Calculated properties

DFT (PBEsol) run on Co2NiCu2 [R-3m], (10-11) slab, film thickness 4.3 Å finished: net magnetization = 0.9 μB/atom
HSE06 hybrid DFT run on RhMnSe4 [P-1] finished: net magnetization = 0.4 μB/atom
HSE06 hybrid DFT run on EuF3 [Pnma], (100) surface, 9.9 Å film finished: net magnetization = 1.5 μB/atom
GAM run on Zr4Ir4FeCoNi2Al4 [I-42m] finished: net magnetization = 0.2 μB/atom
PBEsol+SOC run on Ti3Pd4In2 [P-3m1], (0001) slab, film thickness 8.5 Å (remark: doubtful) finished: net magnetization = 0.0 μB/atom
r2SCAN meta-GGA run on HfNi8 [I4/mmm], (100) surface, 7.6 Å film finished: net magnetization = 0.4 μB/atom
AM05 run on Ti2Cu3Al [Cmmm], (010) slab, film thickness 19.0 Å finished: net magnetization = 0.2 μB/atom
r2SCAN meta-GGA run on Rh2Ni2Cu3 [C2/m] finished: net magnetization = 0.4 μB/atom
r2SCAN meta-GGA run on Co4Pd3 [Immm], (100) slab, film thickness 6.5 Å finished: net magnetization = 1.2 μB/atom
HSE06 hybrid DFT run on Fe5Ge [P-3m1] finished: net magnetization = 2.3 μB/atom
DFT (PBEsol) run on CrIr5 [Amm2], (110) slab, film thickness 5.7 Å (remark: doubtful) finished: net magnetization = 0.1 μB/atom
DFT (PBEsol) run on FeNi6 [R-3], (10-11) surface, 12.3 Å film finished: net magnetization = 0.9 μB/atom
HSE06 hybrid DFT run on Pr2O2Te (praseodymium oxytelluride) [I4/mmm], (101) slab, film thickness 3.8 Å finished: net magnetization = 0.8 μB/atom
HISS run on Fe5O8 [C2/m], (110) slab, film thickness 14.3 Å (remark: doubtful: the run may have ended in a false, metastable or unconverged electronic or spin state) finished: net magnetization = 1.4 μB/atom
PBEsol+SOC run on Sc3Co2Pd [P4/mmm], (110) slab, film thickness 4.4 Å finished: net magnetization = 0.0 μB/atom
DFT (PBEsol) run on FeCo2Pt5Ni2 [P4/mmm] finished: net magnetization = 1.0 μB/atom
r²SCAN+rVV10 run on AgRh3Ni4Pt [Cm] finished: net magnetization = 0.8 μB/atom
MS1 run on U2N3 (uranium sesquinitride) [P-3m1], (0001) slab, film thickness 5.7 Å finished: net magnetization = 0.6 μB/atom
DFT (PBEsol) run on FeCN2 (iron carbodiimide) [P6_3/mmc] (remark: not the ground state) finished: net magnetization = 0.9 μB/atom
HSE06 hybrid DFT run on Fe4Pt5 [I4/mmm] finished: net magnetization = 1.8 μB/atom
HSEsol run on Ba3Cu2O5, slab model of the (010) surface, thickness: approx. 8 Å, indexing: ordered cell, substitution: Ca for outermost Ba finished: net magnetization = 0.1 μB/atom
BEEF-vdW run on K2PuCl6 [C2/m], (110) slab, film thickness 17.6 Å finished: net magnetization = 0.4 μB/atom
r²SCAN+rVV10 run on Mn3Ge [R-3m] finished: net magnetization = 2.3 μB/atom [experiment: Mn3Ge (D0_22, I4/mmm): saturation moment per atom = 0.23 μB (298 K, composition Mn3.4Ge)]
DFT (PBEsol) run on Mn2B (dimanganese boride) [I4/mcm], (101) slab, film thickness 4.7 Å (remark: doubtful) finished: net magnetization = 1.0 μB/atom